the (100) Ge₄Si surface (#12) (11.5 Å film with H-terminated surfaces) was studied in HSE06@PBE, where its ionization potential equals 5.0 eV.
Within LAK, the (110) Li₄NH surface (#88) (6.8 Å slab) is found to have a conduction band minimum below the vacuum level of 1.6 eV.
Within PBEsol, a Pb-for-Ga substitution (next to 3 P and 1 Sb) in Ga₂PSb (#156) (1 of 18 replaced) is found to have an average DOS within approximately ±0.4 eV of the Fermi level of 0.139 states/eV per atom.
Within PBE, the (112̄0) InAlN₂ surface (#156) (6.7 Å slab) is found to have a calculated energy gap of 1.1 eV. As measured, Al0.5In0.5N (alloy, wurtzite, P63mc) has an optical gap of 2.56 eV (film, sputtered on sapphire, degenerate n-type 10^20-10^21 cm-3, Burstein-Moss shifted).
A (111) surface slab of Ni₃Fe (approx. thickness 10 Å, Pd instead of the outermost Ni) was studied in LDA (VWN), where its total magnetic moment per atom equals 1.1 μB/atom.
Within LDA, Ge₅SSe₂Te₂ (#8) (remark: doubtful: the gap is so narrow that the bands may be inverted) is found to have a directionally averaged hole effective mass (harmonic mean) of 0.074 m_e.
Within MACE-MPA-0 (machine-learned potential), the (010) surface of Li2SbNbO6 (Amm2) (13.3 Å film) is found to have a surface energy of 0.2 J m⁻².
Within PBE, Rh₂CoCu₃Ni₂ (#42) is found to have a calculated energy gap of 0.0 eV.
the (110) zinc-blende TlBi surface (12.4 Å slab) was studied in PBE (remark: doubtful), where its average DOS within approximately ±0.2 eV of the Fermi level equals 0.222 states/eV per atom.
the (010) In₂Te₂S surface (#8) (8.5 Å slab) was studied in r2SCAN+SOC (remark: doubtful: it includes the strain energy of another functional's geometry), where its surface energy equals 0.2 J m⁻².
S substituting for Br in RbSn2AsBr2 (P-6m2) (1 in 8) was studied in r2SCAN, where its length of lattice vector a equals 4.221 Å, its unit-cell parameter c equals 12.47 Å, its mean dopant-site bond length (CN = 6) equals 3.243 Å and its relative change in volume per atom equals -1.006 %.
Within PBE, the (010) Pb₂O₃ surface (#14) (5.8 Å slab) is found to have a conduction band minimum below the vacuum level of 4.4 eV.
A S-for-Sb substitution in SrCuSb (#194) (1 of 8 replaced) was studied in RPBE (remark: doubtful: it includes the strain energy of another functional's geometry), where its substitution energy equals 0.1 eV.
A nanosheet of PtS₂ (#164) (4-layer stack) was studied in PBE+D3(BJ), where its electron effective mass equals 0.37 m_e.
Within PBE0, Al2AsP (P-4m2) is found to have a calculated energy gap of 2.7 eV.
Within PBE0@PBE, GaBAs₂ (#160) is found to have a calculated largest gap near E_F of 1.465 eV and a calculated E_LUMO − E_HOMO of 1.465 eV.
A neutral Cd vacancy in Na₅Cd₂As₃ (#139) (30-atom simulation cell, with respect to the elemental phases) was studied in r2SCAN, where its defect formation enthalpy ΔH_f equals 1.8 eV.
A neutral Sn vacancy in Mg₂SnGeO₆ (#146) (supercell size: 40 atoms) was studied in PBEsol, where its net spin magnetisation per cell equals 4 μ_B and its largest atomic spin magnetic moment equals 0.513 μ_B.
A Sn-for-Ga substitution (site 3 of 4) in Ga₄PbSi (#160) (doped with 6.25% tin) was studied in PBEsol, where its average DOS within approximately ±0.4 eV of the Fermi level equals 0.432 states/eV per atom.
Within GFN1-xTB (tight binding), Ga3Al3As5P (Cm) is found to have a longitudinal wave velocity of the polycrystalline aggregate of 4.928 km s⁻¹, a polycrystalline shear wave velocity of 2.670 km s⁻¹ and an elastic Debye temperature θ_D of 313.9 K.
Within vdW-DF-cx, the (100) surface of HfO2 (P42/nmc) (7.1 Å film) is found to have an ionization potential of 5.8 eV.
Within PBE, Sc₂AlInN₄ (#25) (remark: doubtful) is found to have a directionally averaged hole effective mass (harmonic mean) of 0.610 m_e.
A Ga-for-Co substitution in Co₂Pd (#164) (1 of 18 replaced) was studied in LDA, where its substitution energy equals -1.1 eV.
Within PBE+D3(BJ), Ga4AlSb2As3 (Cm) (remark: doubtful: the gap is so narrow that the bands may be inverted) is found to have an electron effective mass of 0.03 m_e.